| crystal | space group | method | result |
|---|---|---|---|
| Nb2S3O | No. 6 | r2SCAN+D3(BJ) | density of states within about 0.4 eV of the Fermi level 0.426 states/eV per atom; highest zone-centre vibration of the computed cell 538.0 cm⁻¹ |
| PtNi3Co2Fe2 | No. 69 | PBEsol | density of states within about 0.4 eV of the Fermi level 0.843 states/eV per atom; spin polarisation near the Fermi level -42.90 %; shear modulus (Hill average) 119.1 GPa; Young's modulus (Hill average) 304.9 GPa; highest zone-centre vibration of the computed cell 306.5 cm⁻¹; largest spin moment on one atom 2.803 μB |